DFT results

HSE06 hybrid DFT predicts that Mo on Hf's site in monoclinic HfO2 [P21/c] (charge -2, spin 1, about C1 symmetry, nucleus: Hf with 7 O at 1.99 to 2.28 Å, 3.93 Å from the atom with the most spin) (remark: hardly checked against measurements for such a metal; this charge is never the stable one; the isotropic part lacks core polarization) has a smallest-magnitude principal value of the ¹⁷⁷Hf hyperfine tensor of 4.23 MHz, a ¹⁷⁷Hf principal hyperfine coupling constant (middle by magnitude) of 4.49 MHz and a ¹⁷⁷Hf principal hyperfine coupling constant (largest in magnitude) of 5.27 MHz.
HSE06 hybrid DFT gives a B atom occupying a Si lattice site (B_Si) in HfSiO4 [I41/amd, No. 141] (charge 0, spin 1/2, about Cs symmetry, nucleus: Hf with 8 O at 2.11 to 2.33 Å, 3.94 Å from the atom with the most spin) (remark: the isotropic part lacks core polarization) a smallest-magnitude principal value of the ¹⁷⁷Hf hyperfine tensor of -2.39 MHz, a ¹⁷⁷Hf principal hyperfine coupling constant (middle by magnitude) of -2.99 MHz and a ¹⁷⁷Hf principal hyperfine coupling constant (largest in magnitude) of -3.09 MHz.